{"formula": "Ta3Nb4B5C3", "sg": "Imm2", "xc": "DFT-PBE", "formation energy [eV per atom]": -0.7}
{"formula": "CsHg2Cl3", "sg": "P4/mmm", "xc": "hybrid DFT (HSE06)", "formation energy [eV per atom]": -1.1}
{"formula": "Ba3SrTa2O9", "sg": "P63/m", "xc": "DFT (r2SCAN)", "formation energy [eV per atom]": -3.3}
{"formula": "Na(NH3)NH2", "sg": "Cc", "xc": "DFT (r2SCAN)", "formation energy [eV per atom]": -0.4}
{"formula": "La2SnO2S3", "sg": "Pnma", "xc": "DFT (r2SCAN)", "formation energy [eV per atom]": -2.4}
{"formula": "ZrMoI7", "sg": "Cm", "xc": "r2SCAN+rVV10", "formation energy [eV per atom]": -0.7}
{"formula": "BeClF", "sg": "Pna2_1", "xc": "DFT (r2SCAN)", "formation energy [eV per atom]": -2.5}
{"formula": "CsFeSnS3", "sg": "Fmm2", "xc": "DFT (r2SCAN)", "formation energy [eV per atom]": -0.9}